Computed values

crystal; symmetry; functional; result
trigonal Mg3Pd2Pt; P-3m1, trigonal; r²SCAN; "colour CIELAB (L*) 84; colour CIELAB (a*) -1; colour CIELAB (b*) 9; colour CIELAB (C*) 9"
SrIn2SnCl6; R3; r2SCAN+rVV10; "field gradient Vzz (Sr) 2.63 ×10²¹ V/m²; field gradient's asymmetry (Sr) 0.00; quadrupole coupling size (Sr) 19.4 MHz; highest NQR line (Sr) 3.23 MHz; field gradient Vzz (Sn) -4.05 ×10²¹ V/m²; field gradient's asymmetry (Sn) 0.00"
trigonal EuSiTeO6; P312, trigonal; HSE06; theoretical least direct gap 0.63 eV
Cd2ZnSnF8; Cmmm; HSE06; theoretical band gap 3.85 eV
orthorhombic Y2PdSn; Amm2, orthorhombic; r²SCAN; "electrons per atom (filled shells, Y 4d) 1.9; band centre from the Fermi level (filled shells, Y 4d) -1.87 eV; electrons per atom (filled shells, Pd 4d) 9.3; band centre from the Fermi level (filled shells, Pd 4d) -3.12 eV; electrons per atom (filled shells, Sn 5s) 1.3; band centre from the Fermi level (filled shells, Sn 5s) -7.62 eV"
orthorhombic NiRh4Pt5; Pmmm, orthorhombic; r²SCAN; "electrons per atom (filled shells, Ni 3d) 8.7; band centre from the Fermi level (filled shells, Ni 3d) -2.05 eV; electrons per atom (filled shells, Rh 4d) 8.2; band centre from the Fermi level (filled shells, Rh 4d) -2.83 eV; electrons per atom (filled shells, Pt 5d) 8.9; band centre from the Fermi level (filled shells, Pt 5d) -3.83 eV"
RhPd; R-3m; r²SCAN; states at the Fermi level 1.75 per eV per atom
tetragonal Au2SnSb; P4/mmm, tetragonal; r²SCAN; "mean Bader charge (Au) -0.67 e; mean Bader charge (Sn) 0.78 e; mean Bader charge (Sb) 0.56 e"
tetragonal BaAgPS4; I-4, tetragonal; r2SCAN+rVV10; "gap slope with pressure -84.1 meV/GPa; theoretical gap slope with log volume 1.73 eV; theoretical least direct gap slope with log volume 1.46 eV; hydrostatic bulk modulus 20.6 GPa"
triclinic NH4TlCl3; P1, triclinic; r2SCAN+rVV10; "mean Bader charge (Tl) 1.06 e; mean Bader charge (N) -1.15 e; mean Bader charge (H) 0.49 e; mean Bader charge (Cl) -0.63 e"
trigonal LaYZn2In2; P-3m1, trigonal; r²SCAN; "unscreened plasma energy of free electrons 3.44 eV; least unscreened plasma energy over polarisations 2.26 eV; lowest plasmon 12.10 eV; sunlight absorbed by an opaque piece 46 %; daylight through a 10 nm film 30 %; width of hyperbolic range 0.00 eV"
CaLaPt2; Amm2; r²SCAN; formation energy -1.15 eV per atom
AmCm3(PO4)4; Cm; r²SCAN; theoretical band gap with spin-orbit coupling 0.49 eV
monoclinic AgPbMgCl5; C2/c, monoclinic; r2SCAN+rVV10; volume 25.9 Å³ per atom
monoclinic K3AcBi2S6; C2/m, monoclinic; r2SCAN+rVV10; "electron mass (along a) 0.62 m_e; electron mass (along b) 0.66 m_e; electron mass (normal to the ab plane) 7.7 m_e"
ScCu4Sn; F-43m; r²SCAN; states at the Fermi level 0.64 per eV per atom
Sc2Co2Zn; C2/c; r²SCAN; elastic constant (C46) 4.3 GPa
C6H4PbS2; P21/c; r2SCAN+rVV10; theoretical least direct gap with spin-orbit coupling 1.18 eV
hexagonal MoRu3; P-6m2, hexagonal; r²SCAN; "plasma frequency 7.03 eV; rms Fermi velocity 5.22 ×10⁵ m/s; resistivity times mean free path 5.64 ×10⁻¹⁶ Ω m²; lowest plasma frequency 6.34 eV; highest plasma frequency 7.35 eV; resistivity times mean free path along best axis 5.18 ×10⁻¹⁶ Ω m²"
RbK2CrF6; P21/c; r2SCAN+U; "distance to the next valence band of its spin 0.00 eV; distance to the valence top of the other spin 2.23 eV"
trigonal Tl3CaMn2Cl9; P-3m1, trigonal; r2SCAN+U+rVV10; "energy above hull 31 meV/atom; density 4.53 g/cm³; formation energy with spin-orbit coupling -1.624 eV/atom"
trigonal Ca3TeS2; P-3m1, trigonal; r2SCAN with spin–orbit coupling; "valence spin splitting 0.00 meV; valence spin splitting coefficient α 0.00 eV Å; conduction spin splitting 0.00 meV; conduction spin splitting coefficient α 0.00 eV Å"
trigonal RbAgPuCl6; P-31c, trigonal; HSE06; theoretical band gap 1.81 eV
YCo4Zn; F-43m; r²SCAN; "mean Bader charge (Y) 1.55 e; mean Bader charge (Co) -0.40 e; mean Bader charge (Zn) 0.03 e"
monoclinic Cs2MgNp2Se6; C2/m, monoclinic; r2SCAN+rVV10; net magnetic moment 0.00 μB per atom
LaSn; Cmcm; r²SCAN; states at the Fermi level 0.72 per eV per atom
orthorhombic FeCoAlB2; Amm2, orthorhombic; r²SCAN; "absorption of a small sphere in water (400 to 700 nm) 13 μm²/μm³; absorption of a small sphere in water (700 to 1350 nm) 6.6 μm²/μm³"
orthorhombic SrCa6Mg6; Immm, orthorhombic; r²SCAN; "interband ε2 (3 eV) 3.5; interband ε2 (5 eV) 3.0"
orthorhombic FeZr6N4; Cmcm, orthorhombic; r²SCAN; volume 14.0 Å³ per atom
orthorhombic K2Ni3Te4; Fmmm, orthorhombic; r2SCAN+rVV10; "hole mass (along b) 0.49 m_e; hole mass (along a) 0.55 m_e; hole mass (along c) 3.1 m_e"
orthorhombic Y6ScPd3; Cmc2_1, orthorhombic; r²SCAN; "mean Bader charge (Y) 1.27 e; mean Bader charge (Sc) 0.46 e; mean Bader charge (Pd) -2.70 e"
tetragonal NiGaAl4; I4_1/amd, tetragonal; r²SCAN; "unscreened plasma energy of free electrons 5.71 eV; lowest plasmon 15.78 eV; sunlight absorbed by an opaque piece 42 %; daylight through a 10 nm film 17 %; width of hyperbolic range 0.00 eV; mean interband ε2 from 800 to 2500 nm 16"